DFT results

r2SCAN predicts that a neutral P vacancy (VP) in Ga₂NP [No. 115] (pure-element reservoirs, 32-atom supercell) has a defect formation energy of 2.70 eV.
PBEsol gives a neutral Ge vacancy (VGe) (4-fold site) in Ba₂Cu₄SnGe₃ [No. 115] (pure-element reservoirs, 30-atom supercell) (remark: doubtful: it relaxed to a cell whose proportions differ from the given one's by over 8%) a defect formation energy of 1.10 eV.
HSE06 predicts that a neutral Mo vacancy (VMo) (6-fold site) in ZrMoCN [No. 143] (pure-element reservoirs, 36-atom supercell) (remark: doubtful: it includes the strain energy of another functional's geometry) has a defect formation energy of 2.40 eV.
PBEsol predicts that a neutral In antisite on the Au site (InAu) (site 3 of 7) in Au₁₂CuIn₃ [No. 38] (pure-element reservoirs, 32-atom supercell) has a defect formation energy of -0.25 eV.
PBEsol+D3 predicts that a neutral Sb vacancy (next to 3 Al and 1 Ga) in Ga5Al2As5Sb2 [Cm] (42-atom cell, from the pure elements) (remark: doubtful: it includes the strain energy of another functional's geometry) has a defect formation energy of 2.55 eV.
r2SCAN+SOC predicts that a neutral native N interstitial (Nᵢ) in Hf₄ZrC₄N [No. 160] (pure-element reservoirs, 40-atom supercell) (remark: doubtful: it includes the strain energy of another functional's geometry) has a defect formation energy of 2.37 eV.
PBEsol predicts that a neutral Ga vacancy (VGa) (site 2 of 2) in Ga₂Al₅Sb₇ [No. 160] (pure-element reservoirs, 42-atom supercell) (remark: doubtful) has a defect formation energy of 2.16 eV.
PBEsol gives a neutral Zn-on-Cu antisite in Cu2ZnO4 [C2/c] (28-atom cell, from the pure elements) (remark: doubtful: it relaxed to a cell whose proportions differ from the given one's by over 8%) a defect formation energy of -0.25 eV.